Within r2SCAN, the neutral Hg vacancy in MgHg2N2 in P-3m1, #164 (periodic cell with 35 atoms) is found to have a mean outward shift of the defect site's first shell of neighbours of 0.182 Å and a largest shift of a host atom of 0.187 Å. Neutral antisite S on the Se sublattice (site 6 of 7) in ordered WS0.25Se1.75 in P3m1, #156 (periodic cell with 36 atoms) was studied in PBE+D3(BJ), where its mean outward shift of the defect site's first shell of neighbours equals -0.035 Å and its largest shift of a host atom equals 0.035 Å. Within r2SCAN, the neutral Si vacancy in 2H-Si0.5Ge0.5 (periodic cell with 36 atoms) is found to have a mean outward shift of the defect site's first shell of neighbours of -0.128 Å and a largest shift of a host atom of 0.235 Å. Neutral antisite P on the Hf sublattice in TiP-type HfP in P6_3/mmc, #194 (periodic cell with 32 atoms) was studied in r2SCAN, where its mean outward shift of the defect site's first shell of neighbours equals -0.041 Å and its largest shift of a host atom equals 0.098 Å. Within PBEsol, the neutral Si vacancy (5-fold site) in ZnSiO3 in Cm, #8 (periodic cell with 30 atoms) is found to have a mean outward shift of the defect site's first shell of neighbours of 0.255 Å and a largest shift of a host atom of 0.427 Å. A neutral P-on-As antisite in Al2PAs in P3m1 (36-atom cell) was studied in PBE, where its mean outward shift of the defect site's first shell of neighbours equals -0.064 Å and its largest shift of a host atom equals 0.068 Å. Within PBEsol, the neutral Cd vacancy in ordered Cd0.25Zn0.75S0.5Se0.5 in P3m1, #156 (periodic cell with 32 atoms) is found to have a mean outward shift of the defect site's first shell of neighbours of -0.302 Å and a largest shift of a host atom of 0.363 Å. Within r2SCAN, a neutral Ti vacancy in rock-salt TiC in Fm-3m (32-atom cell) is found to have a mean outward shift of the defect site's first shell of neighbours of 0.066 Å and a largest shift of a host atom of 0.066 Å. Within PBE, the neutral Al vacancy (site 3 of 6) in Al3As2Sb in P3m1, #156 (periodic cell with 36 atoms) is found to have a mean outward shift of the defect site's first shell of neighbours of -0.229 Å and a largest shift of a host atom of 0.584 Å. Within r2SCAN, a neutral N-on-C antisite in TiNbCN in P-1 (32-atom cell) is found to have a mean outward shift of the defect site's first shell of neighbours of 0.018 Å and a largest shift of a host atom of 0.034 Å. Neutral antisite Zn on the Mg sublattice (site 2 of 2) in MgZn2O3 in P3m1, #156 (periodic cell with 36 atoms) was studied in PBE, where its mean outward shift of the defect site's first shell of neighbours equals 0.023 Å and its largest shift of a host atom equals 0.050 Å. The neutral O vacancy (next to 1 V) in VNbMo2O10 in P4mm, #99 (periodic cell with 28 atoms) was studied in PBE, where its mean outward shift of the defect site's first shell of neighbours equals 0.816 Å and its largest shift of a host atom equals 0.816 Å.